Calculated properties

## Lu₃CuO₆ [#2]
r2SCAN+U results
elongation of the equilibrium shape: 1.12
flatness of the equilibrium shape: 1.18
share of the equilibrium shape on its main form of face: 34 %
mean surface energy of the equilibrium shape: 1.25 J/m²
formation energy of a 5 nm particle: -2.973 eV per atom
sphericity of the equilibrium shape: 0.87

## Rh₃GaSb [#129]
r²SCAN results
formation energy: -0.51 eV/atom